crystal & space group & theory & result & measured \\
\hline
Bi$_{11}$TlO$_{6}$F$_{24}$ & P1 & r²SCAN+rVV10 & mass density 8.90 g/cm3; formation energy ΔE$_{cp}$ relative to the most competing phases 13 meV/atom; E$_{coh}$ 3.98 eV/atom & - \\
Ru4Al2Si & Pnma & DFT (r2SCAN) & mass density 8.79 g/cm3; formation energy ΔE$_{cp}$ relative to the most competing phases 87 meV/atom; E$_{coh}$ 5.86 eV/atom; DOS(E$_{F}$) 0.71 per eV per atom & - \\
GaCo$_{2}$Sb & P2$_{1}$ & r²SCAN+rVV10 & mass density 9.30 g/cm3; formation energy ΔE$_{cp}$ relative to the most competing phases 230 meV/atom; E$_{coh}$ 3.88 eV/atom; DOS(E$_{F}$) 0.13 per eV per atom & - \\
VAlO$_{4}$ & P3$_{1}$21 & DFT (r2SCAN) & mass density 2.53 g/cm3; E$_{coh}$ 6.10 eV/atom & - \\
Cu$_{2}$Ni$_{10}$Y$_{5}$ & Imm2 & DFT (r2SCAN) & mass density 7.25 g/cm3; formation energy ΔE$_{cp}$ relative to the most competing phases 51 meV/atom; E$_{coh}$ 4.69 eV/atom; DOS(E$_{F}$) 0.47 per eV per atom & - \\
Gd$_{3}$NTe$_{3}$ & Pnma & r²SCAN+rVV10 & mass density 7.38 g/cm3; formation energy ΔE$_{cp}$ relative to the most competing phases 25 meV/atom; E$_{coh}$ 5.31 eV/atom & - \\
half-Heusler MgLiSb & F$\bar{4}$3m & r²SCAN+rVV10 & mass density 3.52 g/cm3; formation energy ΔE$_{cp}$ relative to the most competing phases -87 meV/atom; E$_{coh}$ 2.76 eV/atom & - \\
PbO & P4/nmm & DFT (r2SCAN) & mass density 8.74 g/cm3; formation energy ΔE$_{cp}$ relative to the most competing phases -196 meV/atom; E$_{coh}$ 4.08 eV/atom & density 9.3 g/cm³ (litharge (tetragonal)), cohesive energy 3.4214 eV per atom (red, 0 K) \\
Ga$_{2}$CdCaBaGeO$_{8}$ & Pc & DFT (r2SCAN) & mass density 5.15 g/cm3; formation energy ΔE$_{cp}$ relative to the most competing phases 94 meV/atom; E$_{coh}$ 4.88 eV/atom & - \\
InMg$_{2}$AgS$_{4}$ & I$\bar{4}$2m & r²SCAN+rVV10 & mass density 3.55 g/cm3; formation energy ΔE$_{cp}$ relative to the most competing phases 30 meV/atom; E$_{coh}$ 3.82 eV/atom & - \\
AlTi$_{6}$Ge & P$\bar{6}$m2 & DFT (r2SCAN) & mass density 4.95 g/cm3; formation energy ΔE$_{cp}$ relative to the most competing phases 34 meV/atom; E$_{coh}$ 4.81 eV/atom; DOS(E$_{F}$) 0.61 per eV per atom & - \\
HfTaTc2 & Fm-3m & DFT (r2SCAN) & mass density 13.98 g/cm3; formation energy ΔE$_{cp}$ relative to the most competing phases 6 meV/atom; E$_{coh}$ 7.27 eV/atom; DOS(E$_{F}$) 0.78 per eV per atom & - \\